Simulation summary

Crystal & Case & measured & Functional & Unit-cell parameter a [angstrom] & Density [g/cm³] & Average nearest-neighbor distance ⟨d$_{NN}$⟩ [angstrom] & min. Mg–1NN distance [angstrom] & First-shell Mg bond distance (max.) [angstrom] & Volume strain ε$_{V}$ [%] \\
\hline
B2 magnesium oxide & under 16 GPa & MgO (periclase, cubic, Fm-3m) at ambient pressure: density = 3.6 g/cm³ & HSE06 & 2.546 & 4.053 & 2.205 & 2.205 & 2.205 & -8.110 \\